1. rhombohedral CuSiPS in No. 160: r2SCAN meta-GGA cell volume per atom 17.7 Å3/atom